1. SiO2 (amorphous, surface OH: 4.1 nm⁻²), band of the symmetric C-H stretch of CH2 bonded to C and N (the lower in wavenumber of 2 such; one mode per cell) at the reacting site before the step (O)2Hf(NEtMe)2* + H2O → (O)2Hf(NEtMe)(OH)* + HNEtMe (earlier: Hf(NEtMe)4 binds at O-H and loses NEtMe as HNEtMe, then the grafted group loses NEtMe as HNEtMe to another O-H), lateral cell size 1.5 nm²: DFT-PBEsol (remark: one small patch, and a learned potential made the glass) mean bond distance of the stretching bonds 1.114 Å